Computed values

Cu2SnTe3 [Imm2], +1.6% biaxial strain in the (001) plane, other dimensions held by PBEsol+D3 => density of states within about 0.2 eV of the Fermi level 0.159 states/eV per atom
tetragonal Al2Au2CuHf2Zn [P-4m2, #115] by HSE12 => theoretical band gap 0.00 eV
Y2AgHgGa4Al2 [C222] by PET-OMat-S (machine-learned potential) => formation energy -0.38 eV per atom
rhombohedral As2Ga7Sb5 [R3m, #160], at 1 gigapascals by r2SCAN meta-GGA => lowest optical phonon at the zone centre (negative if imaginary) 29.12 cm⁻¹
rhombohedral BaNi3 [R-3m, #166], +2% strain along the [0001] axis, no transverse cell relaxation by WC => density of states within about 0.2 eV of the Fermi level 0.996 states/eV per atom, mean Fermi velocity 2.633 10⁵ m/s
monoclinic CaO2 [C2/c, #15], under biaxial strain of -4.5% in the (001) plane, other dimensions fixed by evGW@r2SCAN => theoretical band gap 7.56 eV
cubic F6MgRb2Zn [Fm-3m, #225] by GGA-PBEsol => Poisson's ratio (Hill average) 0.271, longitudinal speed of sound in a polycrystal 5.311 km/s, transverse speed of sound in a polycrystal 2.978 km/s, elastic Debye temperature 413.3 K
monoclinic Cd2MgTe4Zn [Cm, #8] by BEEF-vdW => hole mass (harmonic mean over directions) 0.278 m_e, shear modulus (Hill average) 13.24 GPa, Young's modulus (Hill average) 35.16 GPa, highest zone-centre vibration of the computed cell 249.6 cm⁻¹, energy of mixing from Cd3ZnTe4 and Mg3ZnTe4 in the Cm structure 0.723 meV/atom, Poisson's ratio (Hill average) 0.327
RbMgCsF4 [I4mm] by r2SCAN meta-GGA => mean electron effective mass 0.50 electron masses
tetragonal AgMgPt4Sb [P4/mmm, #123] by GGA-PBEsol (remark: without LO-TO splitting) => highest zone-center phonon frequency 269 cm⁻¹
cubic Ga4Mn [Im-3m, #229], (111) in-plane biaxial strain of +2% by HSE06 hybrid DFT => net magnetic moment 0.00 μB per atom
tetragonal CaO2PbS [P4mm, #99] by MACE-MPA-0 (machine-learned potential) => bulk modulus 54 GPa
trigonal C6Mo3Si2Ti [P3m1, #156], +0.75% strain applied along the [0001] axis by r2SCAN-L => volume 12.1 Å³ per atom
MnZn3Se4 [P-43m] by GGA-PBEsol => hole mass (harmonic mean over directions) 0.745 m_e, shear modulus (Hill average) 22.47 GPa, Young's modulus (Hill average) 55.06 GPa, elastic constant C11 59.47 GPa, elastic constant C12 20.29 GPa, elastic constant C44 24.63 GPa
hexagonal IrLu [P6_3/mmc, #194], -2.4% strain applied along the [0001] axis by r2SCAN meta-GGA (remark: doubtful) => energy relative to the unstrained cell 2.996 meV/atom
tetragonal Ga2LaNiRh [I-4m2, #119], with the lattice vectors of SrRhNiGa2 by TM => density of states within about 0.2 eV of the Fermi level 0.634 states/eV per atom